First-principles data

| Formula | Symmetry | Case | Functional | Input bandgap (HSE06+SOC) [eV] |
|---|---|---|---|---|
| monoclinic Zn$_{2}$Si$_{2}$AsP$_{3}$ | #5 | - | r2SCAN's bands fitted to HSE06's (with spin-orbit coupling) | 1.88 |
| monoclinic LaVO$_{4}$ | #14 | temperature: 900, bands: hse06, carriers: electrons, doping: 19 | r2SCAN's bands fitted to HSE06's (with spin-orbit coupling) | 5.15 |
| spinel CdAl$_{2}$S$_{4}$ | - | - | r2SCAN's bands fitted to HSE06's (with spin-orbit coupling) | 3.49 |
| hexagonal Mg$_{2}$ZnBN$_{3}$ | #194 | - | r2SCAN's bands fitted to HSE06's (with spin-orbit coupling) | 2.08 |
| rhombohedral ZnAlAsS | #160 | - | r2SCAN's bands fitted to HSE06's (with spin-orbit coupling) | 2.17 |
| orthorhombic ordered MgSe$_{0.8}$S$_{0.2}$ | #36 | temperature: 900, bands: hse06, carriers: electrons, doping: 19 | r2SCAN's bands fitted to HSE06's (with spin-orbit coupling) | 3.63 |
| hexagonal NaPt$_{2}$Se$_{3}$ | #186 | - | r2SCAN's bands fitted to HSE06's (with spin-orbit coupling) | 1.51 |
| orthorhombic BaCuScTe$_{3}$ | #63 | - | r2SCAN's bands fitted to HSE06's (with spin-orbit coupling) | 0.60 |
| rhombohedral Bi$_{2}$SnSe$_{4}$ | #166 | - | r2SCAN's bands fitted to HSE06's (with spin-orbit coupling) | 0.07 |
| MgZn2Se3 | Cc | - | r2SCAN's bands fitted to HSE06's (with spin-orbit coupling) | 2.71 |
| hexagonal Ca$_{3}$(BO$_{3}$)P | #194 | - | r2SCAN's bands fitted to HSE06's (with spin-orbit coupling) | 3.28 |
| monoclinic SiBr$_{2}$Cl | #12 | - | r2SCAN's bands fitted to HSE06's (with spin-orbit coupling) | 5.48 |